Calculated properties

| Compound | Symmetry | System | Functional | Result |
|---|---|---|---|---|
| monoclinic Ta5CrC6 | C2/m | - | PET-OMat-S (machine-learned potential) | G_VRH 160.3 GPa; Hill Young's modulus EH 409.3 GPa; Poisson's ratio (Hill) 0.277; speed of sound (longitudinal, polycrystalline) 6.318 km/s; polycrystalline transverse sound velocity 3.510 km/s; Debye temperature derived from elastic moduli 524.2 K |
| ZrTe2O8 | - | sheet | DFT (PBEsol) | heat of formation -1.41 eV per atom |